crystal & space group & theory & result & lab value \\
\hline
Cs2U3RuO12 & R-3m & r2SCAN shifted to the HSE06 gap & refractive index at 589 nm (E ⊥ c) 2.29; refractive index n_c at 589 nm 2.44 & - \\
Cs4Cd2PbSn & Amm2, orthorhombic & r2SCAN shifted to the HSE06 gap & refractive index along the a axis at 589 nm 3.99; b-axis refractive index at 589 nm 2.70; refractive index n_c at 589 nm 4.74 & - \\
Li2TlHgF8 & I-4m2, tetragonal & r2SCAN shifted to the HSE06 gap & refractive index at 589 nm (E ⊥ c) 1.78; refractive index n_c at 589 nm 1.88 & - \\
CaAsF5 & P21/c & r2SCAN shifted to the HSE06 gap & real part of the refractive index at 589 nm with the electric field 30° off the a axis 1.54; b-axis refractive index at 589 nm 1.58; n at 589 nm along the indicatrix axis 16° from the crystallographic c axis 1.58 & - \\
AgReCl6 & C2/m, monoclinic & r2SCAN+rVV10 shifted to the HSE06 gap & n at 589 nm along the indicatrix axis 46° from the crystallographic c axis 2.02; 589 nm refractive index along an indicatrix axis inclined at 46° to b 2.24; real part of the refractive index at 589 nm with the electric field 18° off the a axis 2.65 & - \\
KNaFeSi4O10 & P-1, triclinic & r2SCAN+U shifted to the HSE06 gap & 589 nm refractive index along an indicatrix axis inclined at 53° to b 1.58; real part of the refractive index at 589 nm with the electric field 28° off the a axis 1.58; n at 589 nm along the indicatrix axis 32° from the crystallographic c axis 1.59 & - \\
C8H18N3OP & P-1, triclinic & r2SCAN+rVV10 shifted to the HSE06 gap & n at 589 nm along the indicatrix axis 38° from the crystallographic c axis 1.59; real part of the refractive index at 589 nm with the electric field 29° off the a axis 1.59; 589 nm refractive index along an indicatrix axis inclined at 26° to b 1.62 & - \\
KYb(SO4)2 & P-1, triclinic & r2SCAN shifted to the HSE06 gap & 589 nm refractive index along an indicatrix axis inclined at 17° to b 1.60; n at 589 nm along the indicatrix axis 38° from the crystallographic c axis 1.63; real part of the refractive index at 589 nm with the electric field 32° off the a axis 1.65 & - \\
FrRbAt2 & R-3m, rhombohedral & r2SCAN shifted to the HSE06 gap with spin–orbit coupling & refractive index at 589 nm (E ⊥ c) 1.87; refractive index n_c at 589 nm 1.88 & - \\
Bi2O2(C4O4) & C2/m, monoclinic & r2SCAN+rVV10 shifted to the HSE06 gap & real part of the refractive index at 589 nm with the electric field 35° off the a axis 1.94; b-axis refractive index at 589 nm 2.21; n at 589 nm along the indicatrix axis 40° from the crystallographic c axis 2.33 & - \\
C24H32N10NiO10 & P-1, triclinic & r2SCAN+rVV10 shifted to the HSE06 gap & n at 589 nm along the indicatrix axis 22° from the crystallographic c axis 1.51; real part of the refractive index at 589 nm with the electric field 35° off the a axis 1.86; 589 nm refractive index along an indicatrix axis inclined at 9° to b 2.01 & - \\
Rb2AsHCl6 & Cm, monoclinic & r2SCAN+rVV10 shifted to the HSE06 gap & refractive index along a* (λ = 589 nm) 1.84; b-axis refractive index at 589 nm 1.94; refractive index n_c at 589 nm 1.95 & - \\
NaU3O5S3 & P-62m, hexagonal & r2SCAN shifted to the HSE06 gap & refractive index at 589 nm (E ⊥ c) 3.96; refractive index n_c at 589 nm 2.40 & - \\
PbBeF4 & I41/amd & r2SCAN shifted to the HSE06 gap with spin–orbit coupling & refractive index at 589 nm (E ⊥ c) 1.62; refractive index n_c at 589 nm 1.65 & PbBeF4 (phase not stated): refractive index = 1.62 (at 589 nm, greatest principal value) \\
Pb(SH)2 & Pm, monoclinic & r2SCAN shifted to the HSE06 gap & refractive index at 589 nm normal to the ab plane 2.50; b-axis refractive index at 589 nm 2.94; refractive index along the a axis at 589 nm 3.05 & - \\
SrLaCuTeSe2 & Cmcm & r2SCAN+rVV10 shifted to the HSE06 gap & refractive index along the a axis at 589 nm 2.89; b-axis refractive index at 589 nm 2.79; refractive index n_c at 589 nm 2.90 & - \\
Cs5Nb2S4Br9 & Immm, orthorhombic & r2SCAN+rVV10 shifted to the HSE06 gap & refractive index along the a axis at 589 nm 2.01; b-axis refractive index at 589 nm 2.04; refractive index n_c at 589 nm 2.14 & - \\
MgNb2V2O8 & C2 & r2SCAN+U shifted to the HSE06 gap & b-axis refractive index at 589 nm 2.15; n (λ = 589 nm, E nearly ⊥ ab) 2.66; real part of the refractive index at 589 nm with the electric field 6° off the a axis 3.03 & - \\
Tl2Ag2MnO6 & C2/m, monoclinic & r2SCAN shifted to the HSE06 gap & n at 589 nm along the indicatrix axis 19° from the crystallographic c axis 2.49; b-axis refractive index at 589 nm 2.71; real part of the refractive index at 589 nm with the electric field 17° off the a axis 2.80 & - \\
CaAu2(SO4)4 & C2/m, monoclinic & r2SCAN shifted to the HSE06 gap & real part of the refractive index at 589 nm with the electric field 21° off the a axis 1.69; n at 589 nm along the indicatrix axis 42° from the crystallographic c axis 1.95; b-axis refractive index at 589 nm 2.02 & - \\
TlPdPS4 & I4/mcm, tetragonal & r2SCAN+rVV10 shifted to the HSE06 gap & refractive index at 589 nm (E ⊥ c) 2.41; refractive index n_c at 589 nm 2.93 & - \\
Ca3GaN3 & P63/m, hexagonal & r2SCAN shifted to the HSE06 gap & refractive index at 589 nm (E ⊥ c) 2.78; refractive index n_c at 589 nm 2.28 & - \\
C7H8BrNO & P-1, triclinic & r2SCAN+rVV10 shifted to the HSE06 gap & real part of the refractive index at 589 nm with the electric field 31° off the a axis 1.66; n at 589 nm along the indicatrix axis 46° from the crystallographic c axis 1.77; 589 nm refractive index along an indicatrix axis inclined at 22° to b 1.97 & - \\
SrV2TeO8 & C2/m & r2SCAN shifted to the HSE06 gap & real part of the refractive index at 589 nm with the electric field 23° off the a axis 2.28; n at 589 nm along the indicatrix axis 21° from the crystallographic c axis 2.32; b-axis refractive index at 589 nm 2.43 & - \\
CsZnI3 & Cmc21, orthorhombic & r2SCAN shifted to the HSE06 gap with spin–orbit coupling & refractive index along the a axis at 589 nm 2.06; b-axis refractive index at 589 nm 1.98; refractive index n_c at 589 nm 2.00 & - \\
TlPbTmCl6 & P-31c, trigonal & r2SCAN+rVV10 shifted to the HSE06 gap & refractive index at 589 nm (E ⊥ c) 1.93; refractive index n_c at 589 nm 1.87 & - \\
Cs2Ni(SO4)2·6H2O & P21/c & r2SCAN+U shifted to the HSE06 gap & real part of the refractive index at 589 nm with the electric field 30° off the a axis 1.53; b-axis refractive index at 589 nm 1.53; n at 589 nm along the indicatrix axis 13° from the crystallographic c axis 1.54 & refractive index = 1.5087 (at 589 nm, least principal value, 298 K) \\
CsNpS2 & P63/mmc, hexagonal & r2SCAN+rVV10 shifted to the HSE06 gap & refractive index at 589 nm (E ⊥ c) 2.27; refractive index n_c at 589 nm 2.26 & - \\
Ba3NdIrO6 & R-3c, rhombohedral & r2SCAN shifted to the HSE06 gap & refractive index at 589 nm (E ⊥ c) 2.17; refractive index n_c at 589 nm 2.35 & - \\
Ta3SeI3Br4 & P3m1, trigonal & r2SCAN+rVV10 shifted to the HSE06 gap & refractive index at 589 nm (E ⊥ c) 2.72; refractive index n_c at 589 nm 2.86 & - \\
MgMn3TiO8 & Cm, monoclinic & r2SCAN+U shifted to the HSE06 gap & refractive index (589 nm, nearly ⊥ bc plane) 2.16; b-axis refractive index at 589 nm 2.30; n at 589 nm along the indicatrix axis 7° from the crystallographic c axis 2.37 & - \\
Pu2NBr3 & C2/m & r2SCAN+rVV10 shifted to the HSE06 gap & b-axis refractive index at 589 nm 2.02; refractive index (589 nm, nearly ⊥ bc plane) 2.21; n at 589 nm along the indicatrix axis 3° from the crystallographic c axis 2.37 & - \\